| crystal | case | functional | remark | CBM depth below vacuum [eV] |
|---|---|---|---|---|
| InBiSb4Te9 | sheet, under an in-plane biaxial strain of -0.8% | GGA-PBE | doubtful | 4.28 |
| GaTe | sheet | PBEsol+D3(BJ) | - | 3.57 |
| GaIn3Se3S | sheet, under an in-plane biaxial strain of +2.4% | GGA-PBE | doubtful | 4.71 |
| InTe | sheet | RPBE | - | 4.14 |
| ordered W0.5Mo0.5S2 | sheet, +1.5% in-plane uniaxial strain perpendicular to the shortest lattice vector | GGA-PBE | - | 4.08 |
| ReVS4 | sheet | r²SCAN | - | 4.61 |
| Mo2WS6 | sheet | GGA-PBE | - | 4.15 |
| ordered SnS1.5Se0.5 | sheet, under an in-plane biaxial strain of +1% | rSCAN | doubtful | 5.23 |
| WMoSeS2Te | sheet | GGA-PBE | doubtful | 4.37 |
| Sn3ZrS8 | sheet | LDA | - | 6.18 |
| SnPb2GeS4 | sheet | GGA-PBE | doubtful | 2.62 |
| GeInSbTe4 | sheet | LDA | doubtful | 5.09 |